First-principles data

Si substituting for Mo at the (114)[1-10] symmetric tilt grain boundary in C11b MoSi2, substituting for Mo on the boundary plane, one antisite atom per 0.81 nm² | r2SCAN meta-GGA (remark: not checked against measurements) | segregation energy from a substitutional site in bulk MoSi2 (negative if bound) -2.71 eV
S on the Mo site at the coincidence interface between tetragonal MoSi$_2$(110) and Ti-terminated TiN(111), substitutional solute on the Mo sublattice at 0.6 Å from the interfacial plane, 0.71 nm² per solute, 4:9 supercell matching, rotation 0.1°, in-plane strain in TiN of 0.9% and 0.6% | r2SCAN meta-GGA (remark: not checked against measurements; an idealized interface, with no sites tried inside the TiN; the solute relaxes over 1 Å off that site) | segregation energy from a substitutional site in bulk MoSi2 (negative if bound) -2.68 eV